Computed values

Calculations on Na2HgSnSSe3 [#8] with rev-vdW-DF2 (remark: doubtful) yield a m_h* (harmonic average over directions) of 1.017 m_e.